First-principles data

At the SevenNet-0 (machine-learned potential) level, neutral In on the P site in ordered In₀.₅Al₀.₅P (P4̄m2) (32-atom host supercell, chemical potentials taken from the elemental phases) shows an E_form of 2.22 eV.
According to SCAN, a neutral Te vacancy (site 4 of 4) in ordered W₀.₂₅Mo₀.₇₅Te₂ (Imm2) (24-atom host supercell, chemical potentials taken from the elemental phases) (remark: doubtful: it includes the strain energy of another functional's geometry) has an E_form of 2.93 eV.
At the DFT-PBE level, neutral Ti on the Ir site in A15 IrTi₃ (Ti-rich case, periodic cell with 32 atoms) shows an E_form of 0.68 eV.
According to DFT (LDA), neutral Mg on the Sn site in ordered MgSn₀.₅Si₀.₅O₃ (R3) (40-atom host supercell, chemical potentials taken from the elemental phases) (remark: doubtful: it includes the strain energy of another functional's geometry) has an E_form of 1.65 eV.
At the DFT-PBE level, a neutral Sb vacancy in AsIn₃Sb₂ (Cm) (30-atom host supercell, chemical potentials taken from the elemental phases) (remark: doubtful) shows an E_form of 2.05 eV.
At the SevenNet-l3i5 (machine-learned potential) level, a neutral Zn vacancy in GeRu₂Zn (P4/mmm) (32-atom host supercell, chemical potentials taken from the elemental phases) shows an E_form of 2.32 eV.
According to DFT-PBEsol, a neutral Si vacancy (site 3 of 3) in ordered Ge₀.₆₂₅Si₀.₃₇₅ (P3m1) (Ge-rich case, periodic cell with 32 atoms) has an E_form of 2.35 eV.
According to vdW-DF2, neutral Al on the In site in ordered Sc₀.₅In₀.₂₅Al₀.₂₅N (Pmm2) (32-atom host supercell, chemical potentials taken from the elemental phases) (remark: doubtful: it includes the strain energy of another functional's geometry) has an E_form of -4.52 eV.
According to PET-OMat-S (machine-learned potential), a neutral Se vacancy (next to 4 Zn) in CdZn5S4Se2 (P3m1) (36-atom cell, from the pure elements) has an E_form of 3.41 eV.
According to vdW-DF-cx, a neutral O vacancy (next to 2 Si and 1 Sn) in ordered Sn₀.₂₅Si₀.₇₅O₂ (C2/m) (48-atom host supercell, chemical potentials taken from the elemental phases) (remark: doubtful: it includes the strain energy of another functional's geometry) has an E_form of 4.49 eV.
At the DFT (LDA) level, a neutral S vacancy (site 4 of 8) in HfTiSn2S8 (P3m1) (36-atom cell, from the pure elements) (remark: doubtful: it includes the strain energy of another functional's geometry) shows an E_form of 1.74 eV.
At the DFT-PBE level, a neutral F interstitial in LuScSi2O7 (C2) (33-atom cell, from the pure elements) shows an E_form of -0.08 eV.